DFT results

compound & system & functional & remark & result \\
\hline
NO adsorbed on the clean La$_{2}$O$_{3}$(0001) surface of the hexagonal phase & molecular adsorbate, areal density 0.83 nm⁻² & rev-vdW-DF2//r²SCAN+rVV10 & not checked against measurements & adsorption energy E$_{ads}$ (negative = exothermic) -0.37 eV \\
SiI$_{3}$OCH(CH$_{3}$)$_{2}$* on Si/Ti-terminated Ti$_{5}$Si$_{3}$(0001) & - & RPBE//rev-vdW-DF2 & the same calculation in rev-vdW-DF2 missed its lab check; the program warned about an electronic state; an adsorbate has partly split & E$_{ads}$ (negative if bound) -1.29 eV; E$_{form}$ relative to CH$_{4}$, H$_{2}$O, SiH$_{4}$, HI and H$_{2}$ gases -1.12 eV \\